Calculated properties

When trigonal ordered ZnSe₀.₅Te₀.₅ in P3m1 is calculated with PET-OMat-S (machine-learned potential), the lowest ω_opt(Γ) (< 0 if imaginary) is 42.79 cm-1. We ran PET-OMAD-S (machine-learned potential) on K2NiF4-type barium orthoplumbate (+3.6% shear strain between [001] and [110]) and found that its lowest ω_opt(Γ) (< 0 if imaginary) is 60.21 cm-1. We ran MACE-MPA-0 (machine-learned potential) on RhAl4 in R-3m and found that its lowest ω_opt(Γ) (< 0 if imaginary) is 74.77 cm-1. We ran DFT (PBEsol) on orthorhombic BaO₆SrTiZr in Pmm2 and found that its lowest ω_opt(Γ) (< 0 if imaginary) is 72.28 cm-1. When tetragonal gadolinium(III) oxide in P4̄m2 is calculated with DFT (r2SCAN), the lowest ω_opt(Γ) (< 0 if imaginary) is 96.41 cm-1. When tetragonal O₆Sr₂TiZr in P4/mmm is calculated with DFT (PBE), the lowest ω_opt(Γ) (< 0 if imaginary) is -273.9 cm-1. We ran DFT (PBEsol) on cubic calcium titanium oxide in Pm3̄m (at 6 GPa) and found that its lowest ω_opt(Γ) (< 0 if imaginary) is -120.1 cm-1. When orthorhombic CaO₆Sr₂W in Pmmn is calculated with MACE-MPA-0 (machine-learned potential), the lowest ω_opt(Γ) (< 0 if imaginary) is -159.6 cm-1. We ran DFT (r2SCAN) on Ge2SeTe in P4/mmm (at 1.5 GPa) and found that its lowest ω_opt(Γ) (< 0 if imaginary) is -120.3 cm-1. We ran r2SCAN+SOC on t-zirconium oxide and found that its lowest ω_opt(Γ) (< 0 if imaginary) is 102.8 cm-1. When hexagonal ordered GaTe₀.₅Se₀.₅ in P6̄m2 (at 8 GPa) is calculated with DFT-LDA, the lowest ω_opt(Γ) (< 0 if imaginary) is 34.21 cm-1. We ran PET-OMat-S (machine-learned potential) on tetragonal Al₂AsInP₂ in I4̄m2 and found that its lowest ω_opt(Γ) (< 0 if imaginary) is 79.06 cm-1.